DFT results

Ni3Si2 (space group P21/m), (001) facet, spin-restricted; DFT (r2SCAN); surface formation energy 1.87 J m-2
SnPtS4 (space group P2/c), (100) facet; r2SCAN+rVV10; surface formation energy 0.14 J m-2
NaTaO2 (space group P63/mmc), (0001) surface; DFT (r2SCAN) (remark: may be polar); surface formation energy 1.80 J m-2
Ga2Au (space group Fm-3m), (331) facet; DFT (r2SCAN); surface formation energy 0.78 J m-2
Na2SnGeI3Br3 (space group R3), (10-17) surface; r2SCAN+rVV10; surface formation energy 0.20 J m-2
β-divanadium hydride (space group C2/m), (001) facet, same orientation, cut at a different position; DFT (r2SCAN); surface formation energy 2.01 J m-2
Zr2NiOsSb2 (space group P-4m2), (101) surface, no spin; DFT (r2SCAN) (remark: may be polar); surface formation energy 1.73 J m-2
ordered TiGe0.25Si0.75 (space group P21/m), (100) facet; DFT (r2SCAN); surface formation energy 1.80 J m-2
(BF3)(CF4)2(ClO2F) (space group P1), (101) surface; r2SCAN+rVV10; surface formation energy 0.07 J m-2
Sc7As4Te3 (space group R-3m), (01-12) facet; DFT (PBEsol); surface formation energy 0.92 J m-2
ScSr2SbO6 (space group P21/c), (110) facet; DFT (r2SCAN) (remark: perhaps lowered by a distortion); surface formation energy 1.35 J m-2
InNi3Y3Sb2 (space group Imm2), (132) facet, spin-restricted; DFT (r2SCAN); surface formation energy 1.20 J m-2
TiAl9Cu5S20 (space group Cm), (110) facet; DFT (r2SCAN); surface formation energy 0.56 J m-2
BiTmO3 (space group R3c), (11-20) facet; DFT (r2SCAN) (remark: perhaps lowered by a distortion); surface formation energy 0.98 J m-2
CdBe2Te3 (space group Cmc21), (100) surface; r2SCAN+rVV10; surface formation energy 0.44 J m-2
Na2SO3 (space group P-3), (0001) surface; r2SCAN+rVV10 (remark: may be polar); surface formation energy 0.91 J m-2
MoHf (space group Pm-3m), (110) facet; DFT (r2SCAN); surface formation energy 2.13 J m-2
SbTe2 (space group P-3m1), (0001) facet; r2SCAN+rVV10; surface formation energy 0.20 J m-2
barium disulfide (space group P63/mmc), (0001) facet; r2SCAN+rVV10; surface formation energy 0.13 J m-2
W2RuTe4 (space group P-1), (011) facet; r2SCAN+rVV10; surface formation energy 0.53 J m-2
MgSi10C10 (space group P3m1), (0001) surface; DFT (r2SCAN) (remark: may be polar); surface formation energy 1.84 J m-2
LaGaSnO5 (space group Pbam), (201) surface; DFT (r2SCAN); surface formation energy 1.11 J m-2
HgMg4LiSi (space group P4/mmm), (201) facet; DFT (r2SCAN); surface formation energy 0.79 J m-2
Ba2Ge3O8 (space group P-3), (11-21) surface; DFT (r2SCAN); surface formation energy 0.54 J m-2